polar Pca2₁ ZrO2 containing La on 6.25% of cation sites together with compensating O-site vacancies on 1.56% of O sites, in-plane lattice fixed to the polar phase's (111) plane at -2% biaxial strain, most stable orientation of this phase, one Zr30La2O63 special quasirandom structure
functional: LDA
remark: not checked against measurements
film energy relative to the polar orthorhombic phase (Pca2_1) film: -0.7 meV per formula unit

non-polar orthorhombic (Pbcn) HfO2 with Lu on 6.25% of the cation sites and compensating vacancies on 1.56% of the O sites, clamped to the polar phase's (001) plane at -2% biaxial strain, in its own lowest orientation, one quasi-random Hf30Lu2O63 cell
functional: r2SCAN+rVV10
remark: not checked against measurements
film energy relative to the polar orthorhombic phase (Pca2_1) film: 53.2 meV per formula unit

Ca-doped antipolar orthorhombic Pbca HfO2 with 6.25% Ca on the cation sites and 3.12% charge-compensating O vacancies on the O sites, in-plane lattice fixed to the polar phase's (111) plane at -2% biaxial strain, most stable orientation of this phase, one Hf30Ca2O62 special quasirandom structure
functional: r2SCAN
remark: not checked against measurements
film energy relative to the polar orthorhombic phase (Pca2_1) film: -24.7 meV per formula unit

monoclinic (P21/c) Hf0.5Zr0.5O2 with Ba on 6.25% of the cation sites and compensating vacancies on 3.12% of the O sites, clamped to the polar phase's (111) plane at 0% biaxial strain, in its own lowest orientation, one quasi-random Hf15Zr15Ba2O62 cell
functional: LDA
remark: not checked against measurements
film energy relative to the polar orthorhombic phase (Pca2_1) film: 77.1 meV per formula unit

Ce-doped monoclinic HfO2 (P21/c) with 12.5% of cation sites substituted, in-plane lattice fixed to the polar phase's (111) plane at +2% biaxial strain, most stable orientation of this phase, one Hf28Ce4O64 special quasirandom structure
functional: r2SCAN+rVV10
remark: not checked against measurements
film energy relative to the polar orthorhombic phase (Pca2_1) film: 6.3 meV per formula unit

Ti-doped Pbcn Hf0.5Zr0.5O2 (12.5 cat.% Ti), in-plane lattice fixed to the polar phase's (001) plane at -2% biaxial strain, most stable orientation of this phase, one Hf14Zr14Ti4O64 special quasirandom structure
functional: r2SCAN
remark: not checked against measurements
film energy relative to the polar orthorhombic phase (Pca2_1) film: -27.3 meV per formula unit

Ga-doped antipolar orthorhombic Pbca ZrO2 with 6.25% Ga on the cation sites and 1.56% charge-compensating O vacancies on the O sites, in-plane lattice fixed to the polar phase's (001) plane at -2% biaxial strain, most stable orientation of this phase, one Zr30Ga2O63 special quasirandom structure
functional: HSE06 on r2SCAN+rVV10 geometries
remark: not checked against measurements
film energy relative to the polar orthorhombic phase (Pca2_1) film: -13.8 meV per formula unit

Zn-substituted m-phase ZrO2 (P21/c) with a Zn cation fraction of 3.12% and a compensating O-vacancy fraction of 1.56%, in-plane lattice fixed to the polar phase's (001) plane at -2% biaxial strain, most stable orientation of this phase, one Zr31ZnO63 special quasirandom structure
functional: HSE06 on r2SCAN+rVV10 geometries
remark: not checked against measurements
film energy relative to the polar orthorhombic phase (Pca2_1) film: -48.0 meV per formula unit

non-polar Pbcn phase of Hf0.5Zr0.5O2 with 6.25% of the cations replaced by Al and 6.25% by Ta, in-plane lattice fixed to the polar phase's (001) plane at 0% biaxial strain, most stable orientation of this phase, one Hf14Zr14Al2Ta2O64 special quasirandom structure
functional: HSE06 on r2SCAN+rVV10 geometries
remark: not checked against measurements
film energy relative to the polar orthorhombic phase (Pca2_1) film: 12.5 meV per formula unit

Ti-doped monoclinic HfO2 (P21/c) with 12.5% of cation sites substituted, in-plane lattice fixed to the polar phase's (111) plane at -2% biaxial strain, most stable orientation of this phase, one Hf28Ti4O64 special quasirandom structure
functional: r2SCAN+rVV10
remark: not checked against measurements; the monoclinic phase is strongly distorted
film energy relative to the polar orthorhombic phase (Pca2_1) film: -4.6 meV per formula unit

polar orthorhombic (Pca21) HfO2 with Gd on 12.5% of the cation sites and compensating vacancies on 3.12% of the O sites, clamped to the polar phase's (111) plane at +2% biaxial strain, in its own lowest orientation, one quasi-random Hf28Gd4O62 cell
functional: r2SCAN+rVV10
remark: not checked against measurements
film energy relative to the polar orthorhombic phase (Pca2_1) film: 0.0 meV per formula unit

polar Pca2₁ ZrO2 containing Sr on 6.25% of cation sites together with compensating O-site vacancies on 3.12% of O sites, in-plane lattice fixed to the polar phase's (001) plane at 0% biaxial strain, most stable orientation of this phase, one Zr30Sr2O62 special quasirandom structure
functional: PBEsol
remark: not checked against measurements
film energy relative to the polar orthorhombic phase (Pca2_1) film: 0.0 meV per formula unit

antipolar o-ZrO2 (Pbca) with 6.25% of cation sites occupied by Al and 6.25% by Ta, in-plane lattice fixed to the polar phase's (001) plane at -2% biaxial strain, most stable orientation of this phase, one Zr28Al2Ta2O64 special quasirandom structure
functional: r2SCAN
remark: not checked against measurements
film energy relative to the polar orthorhombic phase (Pca2_1) film: 0.8 meV per formula unit

tetragonal (P42/nmc) phase of Hf0.5Zr0.5O2 doped with Er on 6.25% of cation sites, with 1.56% of the O sites vacant for charge compensation, in-plane lattice fixed to the polar phase's (111) plane at +2% biaxial strain, most stable orientation of this phase, one Hf15Zr15Er2O63 special quasirandom structure
functional: r2SCAN+rVV10
remark: this method missed its lab check; the tetragonal cell is distorted, and is tetragonal only on average
film energy relative to the polar orthorhombic phase (Pca2_1) film: 6.5 meV per formula unit

m-phase Hf0.5Zr0.5O2 with P21/c symmetry, in-plane lattice fixed to the polar phase's (101) plane at -2% biaxial strain, most stable orientation of this phase, one Hf16Zr16O64 special quasirandom structure
functional: LDA
remark: not checked against measurements; the monoclinic phase is strongly distorted
film energy relative to the polar orthorhombic phase (Pca2_1) film: 41.5 meV per formula unit

tetragonal (P42/nmc) phase of Hf0.5Zr0.5O2 doped with Zn on 3.12% of cation sites, with 1.56% of the O sites vacant for charge compensation, in-plane lattice fixed to the polar phase's (001) plane at 0% biaxial strain, most stable orientation of this phase, one Zr16Hf15ZnO63 special quasirandom structure
functional: r2SCAN+rVV10
remark: this method missed its lab check
film energy relative to the polar orthorhombic phase (Pca2_1) film: 38.8 meV per formula unit

m-phase ZrO2 with P21/c symmetry, epitaxially strained to the (011) plane of the polar phase at +3% biaxial strain, in its own lowest-energy orientation
functional: PBEsol
remark: not checked against measurements
film energy relative to the polar orthorhombic phase (Pca2_1) film: -26.7 meV per formula unit

Ba-doped antipolar orthorhombic Pbca Hf0.5Zr0.5O2 with 3.12% Ba on the cation sites and 1.56% charge-compensating O vacancies on the O sites, in-plane lattice fixed to the polar phase's (111) plane at +3% biaxial strain, most stable orientation of this phase, one Zr16Hf15BaO63 special quasirandom structure
functional: r2SCAN
remark: not checked against measurements
film energy relative to the polar orthorhombic phase (Pca2_1) film: 6.2 meV per formula unit

polar Pca2₁ Hf0.5Zr0.5O2 containing Sr on 6.25% of cation sites together with compensating O-site vacancies on 3.12% of O sites, in-plane lattice fixed to the polar phase's (111) plane at -2% biaxial strain, most stable orientation of this phase, one Hf15Zr15Sr2O62 special quasirandom structure
functional: r2SCAN+rVV10
remark: not checked against measurements
film energy relative to the polar orthorhombic phase (Pca2_1) film: 0.0 meV per formula unit

Er-substituted m-phase HfO2 (P21/c) with an Er cation fraction of 6.25% and a compensating O-vacancy fraction of 1.56%, in-plane lattice fixed to the polar phase's (001) plane at 0% biaxial strain, most stable orientation of this phase, one Hf30Er2O63 special quasirandom structure
functional: HSE06 on r2SCAN+rVV10 geometries
remark: not checked against measurements
film energy relative to the polar orthorhombic phase (Pca2_1) film: -46.7 meV per formula unit

polar Pca2₁ HfO2 containing Ba on 6.25% of cation sites together with compensating O-site vacancies on 3.12% of O sites, in-plane lattice fixed to the polar phase's (001) plane at 0% biaxial strain, most stable orientation of this phase, one Hf30Ba2O62 special quasirandom structure
functional: PBEsol
remark: not checked against measurements
film energy relative to the polar orthorhombic phase (Pca2_1) film: 0.0 meV per formula unit

tetragonal (P42/nmc) phase of Hf0.5Zr0.5O2 doped with Y on 12.5% of cation sites, with 3.12% of the O sites vacant for charge compensation, in-plane lattice fixed to the polar phase's (001) plane at +2% biaxial strain, most stable orientation of this phase, one Hf14Zr14Y4O62 special quasirandom structure
functional: PBEsol
remark: the same calculation in r2SCAN+rVV10 missed its lab check; the tetragonal cell is distorted, and is tetragonal only on average
film energy relative to the polar orthorhombic phase (Pca2_1) film: 12.0 meV per formula unit

antipolar o-ZrO2 (Pbca) with 6.25% of cation sites occupied by La and 6.25% by Nb, in-plane lattice fixed to the polar phase's (001) plane at -2% biaxial strain, most stable orientation of this phase, one Zr28La2Nb2O64 special quasirandom structure
functional: r2SCAN+rVV10
remark: not checked against measurements
film energy relative to the polar orthorhombic phase (Pca2_1) film: -39.9 meV per formula unit

monoclinic (P21/c) Hf0.5Zr0.5O2 with Ga on 12.5% of the cation sites and compensating vacancies on 3.12% of the O sites, clamped to the polar phase's (111) plane at +2% biaxial strain, in its own lowest orientation, one quasi-random Hf14Zr14Ga4O62 cell
functional: PBEsol
remark: not checked against measurements; the polar phase is strongly distorted
film energy relative to the polar orthorhombic phase (Pca2_1) film: -4.6 meV per formula unit

monoclinic (P21/c) Hf0.5Zr0.5O2 with N on 3.12% of the anion sites and compensating vacancies on 1.56% of the O sites, clamped to the polar phase's (111) plane at +2% biaxial strain, in its own lowest orientation, one quasi-random Hf16Zr16O61N2 cell
functional: LDA
remark: not checked against measurements
film energy relative to the polar orthorhombic phase (Pca2_1) film: -19.2 meV per formula unit

Be-doped antipolar orthorhombic Pbca ZrO2 with 3.12% Be on the cation sites and 1.56% charge-compensating O vacancies on the O sites, in-plane lattice fixed to the polar phase's (111) plane at 0% biaxial strain, most stable orientation of this phase, one Zr31BeO63 special quasirandom structure
functional: HSE06 on r2SCAN+rVV10 geometries
remark: not checked against measurements
film energy relative to the polar orthorhombic phase (Pca2_1) film: -1.0 meV per formula unit

polar orthorhombic (Pca21) ZrO2 with Ti on 12.5% of the cation sites, in-plane lattice fixed to the polar phase's (111) plane at -2% biaxial strain, most stable orientation of this phase, one Zr28Ti4O64 special quasirandom structure
functional: LDA
remark: not checked against measurements
film energy relative to the polar orthorhombic phase (Pca2_1) film: -0.5 meV per formula unit

tetragonal (P42/nmc) phase of HfO2 doped with Al on 12.5% of cation sites, with 3.12% of the O sites vacant for charge compensation, in-plane lattice fixed to the polar phase's (111) plane at 0% biaxial strain, most stable orientation of this phase, one Hf28Al4O62 special quasirandom structure
functional: PBEsol
remark: the same calculation in r2SCAN+rVV10 missed its lab check; a more distorted form of the stress-free polar phase is lower; the tetragonal cell is distorted, and is tetragonal only on average
film energy relative to the polar orthorhombic phase (Pca2_1) film: -49.0 meV per formula unit

baddeleyite-type (P21/c) HfO2 with 1.56% of O sites left empty and no charge compensation of the vacancies, coherent with the polar phase's (001) plane at 0% biaxial strain, in its own energetically preferred orientation, Hf32O63 simulation cell
functional: LDA
remark: not checked against measurements
film energy relative to the polar orthorhombic phase (Pca2_1) film: -39.4 meV per formula unit

polar orthorhombic (Pca21) ZrO2 with Ba on 6.25% of the cation sites and compensating vacancies on 3.12% of the O sites, clamped to the polar phase's (001) plane at +2% biaxial strain, in its own lowest orientation, one quasi-random Zr30Ba2O62 cell
functional: PBEsol
remark: not checked against measurements
film energy relative to the polar orthorhombic phase (Pca2_1) film: -17.1 meV per formula unit

Ca-doped antipolar orthorhombic Pbca Hf0.5Zr0.5O2 with 6.25% Ca on the cation sites and 3.12% charge-compensating O vacancies on the O sites, in-plane lattice fixed to the polar phase's (001) plane at +2% biaxial strain, most stable orientation of this phase, one Hf15Zr15Ca2O62 special quasirandom structure
functional: LDA
remark: not checked against measurements
film energy relative to the polar orthorhombic phase (Pca2_1) film: -34.2 meV per formula unit

antipolar o-ZrO2 (Pbca) with uncompensated V_O on 3.12% of O sites, coherent with the polar phase's (001) plane at +2% biaxial strain, in its own energetically preferred orientation, Zr32O62 simulation cell
functional: r2SCAN+rVV10
remark: not checked against measurements
film energy relative to the polar orthorhombic phase (Pca2_1) film: -17.8 meV per formula unit